## ordered Ge₀.₅Si₀.₅O₂ (space group C222₁), uniaxial strain ε = -1% along [001]
PBEsol results
longest distance from O to its first shell of neighbours: 1.743 Å
mean transverse strain: 0.031 %

## hafnium dioxide (space group Pca2₁), +2.4% biaxial strain parallel to (010)
PBEsol results
longest distance from O to its first shell of neighbours: 2.311 Å
strain normal to the (010) plane: -1.631 %

## YBa2Cu3O7 (space group Pmmm)
r2SCAN results
longest distance from O to its first shell of neighbours: 1.956 Å

## O₄TiV (space group Cmmm), +1.6% biaxial strain parallel to (100)
PBEsol results
longest distance from O to its first shell of neighbours: 2.034 Å
strain normal to the (100) plane: -0.594 %

## MnSiCO (space group Cm), +0.75% biaxial strain in the (001) plane
PBE results
longest distance from O to its first shell of neighbours: 1.765 Å
strain normal to the (001) plane: -0.351 %

## O₅TaV (space group Cmmm), at a pressure of 3 GPa
r2SCAN results
longest distance from O to its first shell of neighbours: 1.916 Å
change in volume: -2.036 %

## dicalcium ruthenate (space group Cmce), -1% biaxial strain parallel to (001)
r2SCAN results
longest distance from O to its first shell of neighbours: 2.251 Å
strain normal to the (001) plane: 1.200 %

## perovskite lanthanum vanadium trioxide (space group Pnma)
PBE results
longest distance from O to its first shell of neighbours: 2.018 Å

## B₆Ba₃Ge₂O₁₆ (space group P1̄), -1% biaxial strain parallel to (001)
PBEsol results
longest distance from O to its first shell of neighbours: 1.505 Å
strain normal to the (001) plane: 0.539 %

## BaCa₂O₉Ti₃ (space group Cmmm), at a pressure of 6 GPa
r2SCAN results
longest distance from O to its first shell of neighbours: 1.951 Å
change in volume: -2.940 %

## ordered W₀.₅Mo₀.₅O₃ (space group P2₁/m)
PBE results
longest distance from O to its first shell of neighbours: 1.909 Å

## orthorhombic LaBCO
r2SCAN results
longest distance from O to its first shell of neighbours: 1.981 Å